DFT results

crystal, symmetry, method, remark, result
Ir4Pt, I4/m, DFT (r2SCAN), "metallic, and in good metals electrons carry most of the heat", Pugh's ductility index (B/G) 1.77; P-wave velocity VP 5.29 km/s; S-wave velocity VS 3.00 km/s; mean sound velocity vm 3.34 km/s; Debye characteristic temperature 409 K; lower limit of lattice thermal conductivity 1.1 W m-1 K-1
CoLaB3O7, "Cmme, no. 67", r²SCAN+U, -, shortest B–O distance 1.41 Å; shortest Co–O distance 1.99 Å; shortest La–O distance 2.52 Å